Calculations on WHfLi2O6 [R3] with PBE yield a lowest zone-center optical phonon frequency (negative if imaginary) of 139.5 cm-1. Calculations on InTlP2 [R3m] with r²SCAN yield a lowest zone-center optical phonon frequency (negative if imaginary) of 44.14 cm-1. Calculations on VSeS [P-6m2] (at the lattice parameters of WSeS) with PBE+D3(BJ) yield a lowest zone-center optical phonon frequency (negative if imaginary) of 15.78 cm-1. With PET-OMAD-S (machine-learned potential), we obtain for a sheet of TiSnSSe3 (+1% uniaxial strain along a shortest lattice vector) a lowest zone-center optical phonon frequency (negative if imaginary) of 51.41 cm-1. With PBE, we obtain for MnCaO2 [I41/amd] a lowest zone-center optical phonon frequency (negative if imaginary) of 43.46 cm-1. Calculations on ScSr2AsO6 [P4/mmm] with PET-OMAD-S (machine-learned potential) yield a lowest zone-center optical phonon frequency (negative if imaginary) of -212.8 cm-1. Calculations on PbAs2O6 [P-31m] with PBEsol yield a lowest zone-center optical phonon frequency (negative if imaginary) of 84.75 cm-1. With SevenNet-l3i5 (machine-learned potential), we obtain for WVCN [P3m1] a lowest zone-center optical phonon frequency (negative if imaginary) of 182.7 cm-1. With PBEsol, we obtain for CdMoTa2 [Fm-3m] a lowest zone-center optical phonon frequency (negative if imaginary) of 114.0 cm-1. With PET-MAD-S 1.6 (machine-learned potential), we obtain for a 2D slab of HgPbSe2 (+1.5% in-plane biaxial strain) a lowest zone-center optical phonon frequency (negative if imaginary) of 11.75 cm-1. Calculations on aluminum thiophosphate [P222] with PBE+D3(BJ) yield a lowest zone-center optical phonon frequency (negative if imaginary) of 36.93 cm-1, a mean high-frequency relative permittivity of 4.229 and a n_avg (long-wavelength limit, mean over directions) of 2.056. With PBEsol, we obtain for 4H-germanium (biaxially strained by +3% in the (10-10) plane) (remark: doubtful: the k-mesh, or the interpolation on it, may be too coarse) a lowest zone-center optical phonon frequency (negative if imaginary) of 47.54 cm-1. With PET-OMat-S (machine-learned potential), we obtain for GaInSb2 [P3m1] (at 2 GPa) a lowest zone-center optical phonon frequency (negative if imaginary) of 26.06 cm-1. Calculations on ZrSnO3 [R3m] with PBE+D3(BJ)-ATM yield a lowest zone-center optical phonon frequency (negative if imaginary) of 135.4 cm-1, a mean high-frequency relative permittivity of 5.837, a n_avg (long-wavelength limit, mean over directions) of 2.416 and a birefringence Δn (n_e − n_o) of -0.111. With PET-OMat-S (machine-learned potential), we obtain for zinc-blende boron phosphide (biaxially strained by +2.25% in the (001) plane) a lowest zone-center optical phonon frequency (negative if imaginary) of 771.7 cm-1. Calculations on BiCoZr [F-43m] (-1.5% strain applied along the [001] axis) with PBEsol yield a lowest zone-center optical phonon frequency (negative if imaginary) of 176.7 cm-1, a mean high-frequency relative permittivity of 19.99 and a n_avg (long-wavelength limit, mean over directions) of 4.471. Calculations on trigonal tellurium (shear strain of +1.5% between the [1-100] and [0001] directions) with optB88-vdW yield a lowest zone-center optical phonon frequency (negative if imaginary) of 65.01 cm-1. Calculations on hcp aluminum [P63/mmc] (shear strain of +4.5% between the [1-100] and [11-20] directions) with PBE yield a lowest zone-center optical phonon frequency (negative if imaginary) of 139.3 cm-1. With rVV10, we obtain for AlN [P63/mmc] a lowest zone-center optical phonon frequency (negative if imaginary) of -39.48 cm-1. Calculations on Ti2SiGe [P2/m] with PBE yield a lowest zone-center optical phonon frequency (negative if imaginary) of 88.66 cm-1. Calculations on GaInSeTe [P-6m2] (under uniaxial strain of +3.6% in the [11-20] direction, other dimensions fixed) with PBE+D3(BJ) yield a lowest zone-center optical phonon frequency (negative if imaginary) of 15.09 cm-1. Calculations on Zn2SnCaO4 [C2/m] with SevenNet-l3i5 (machine-learned potential) yield a lowest zone-center optical phonon frequency (negative if imaginary) of -175.3 cm-1. Calculations on L12 AuPd3 with LDA yield a lowest zone-center optical phonon frequency (negative if imaginary) of 132.2 cm-1. With PET-MAD-S 1.6 (machine-learned potential), we obtain for α-quartz silica (at 10 GPa) a lowest zone-center optical phonon frequency (negative if imaginary) of 153.5 cm-1.